Calculated properties

Q: What does HSE06 on r2SCAN+rVV10 geometries give for (Y, P) co-doped monoclinic Hf₀.₅Zr₀.₅O₂ (P21/c) with 6.25% Y and 6.25% P on the cation sites (stress-free, one quasi-random Hf14Zr14Y2P2O64 cell) (remark: not checked against measurements)?
A: The shift of the highest occupied level from its position in the polar Pca2_1 phase, using anion alignment is -0.10 eV and the conduction-band offset relative to the polar Pca21 phase (anion-aligned) is -0.25 eV.

Q: What does ωB97M-V//r2SCAN+rVV10 give for the reaction Al(dmae)2* + F* → Al vacancy + AlF(dmae)2(g) (dmae = 2-dimethylaminoethoxide) at a top Al atom (originally bonded to 5 F) on α-AlF₃(01-12) at its fivefold-coordinated site (1.92 nm² cell) (remark: not checked against measurements; a state may be metastable)?
A: The desorption energy of the volatile etch product is 5.95 eV.

Task: estimate the DFT-PBEsol result for the Σ7 (321)[-111] symmetric tilt grain boundary in bcc W (pulled along its normal at 0 K with the lateral lattice held, 60-site bicrystal 5.5 Å across at its narrowest with boundaries 13 Å apart, 450 eV cutoff, strain counted from the clean bicrystal's length, tension positive) (remark: not fully relaxed).
Answer: normal stress under 15% tensile strain 16.5 GPa and normal stress under 18% tensile strain 18.3 GPa

Task: estimate the rev-vdW-DF2 result for H₂* dissociation to 2 H* on the Rh(211) surface covered with 2.2 EtCp per nm² (1.78 nm² cell) (remark: this method missed its lab check on clean surfaces' barriers; it may split as it lands; the layer rearranges into a higher form than its reference, and a lower one may exist; the search may have missed a lower arrangement of the layer).
Answer: ETS − EIS, with the adsorbed reactant as initial state 0.06 eV